DFT results

[r²SCAN+rVV10] Sr₃PtI₃ (P2₁/m): net spin moment (with spin-orbit coupling) = 0.58 μB per formula unit